Computed values

orthorhombic AgPd2Sr5 (Fmmm, orthorhombic), neutral N interstitial, 32-atom cell, μi = μi(pure element) by r2SCAN+D3(BJ)-ATM -> ΔEf -0.98 eV
(101)-oriented tetragonal Al5Co4Ta surface (P4/mmm, tetragonal), 8.3-Å-thick slab by hybrid DFT (HSE06) -> electronic DOS in a window of about ±0.2 eV centered on the Fermi energy 0.311 states/eV per atom
Be2SnGeAs4 (I-4), Ga substituting for Ge, 1 in 4 by DFT (PBEsol) -> substitution energy -0.14 eV
monoclinic Pt3CaB (Pm, monoclinic), neutral Ca monovacancy, 30-atom simulation cell by DFT (r2SCAN) -> electronic DOS in a window of about ±0.4 eV centered on the Fermi energy 0.360 states/eV per atom
Fe3Al2Si3 (P-1), Se substituting for Si (11-fold site), 1 in 12 by DFT (PBEsol) -> substitution energy 2.22 eV
(101)-oriented tetragonal NbZrN surface (P4/nmm, tetragonal), 9.1-Å-thick slab by optB86b-vdW (remark: doubtful: it includes the strain energy of another functional's geometry) -> surface energy 2.83 J/m²
monoclinic CoNb2Si2 (C2/m, monoclinic), Al-on-Co substitution, 1 out of 6 by DFT (PBEsol) -> substitution energy 1.44 eV
Nb4Ru5Zn (P4/mmm) by r2SCAN+D3(BJ)-ATM -> calculated bandgap energy 0.00 eV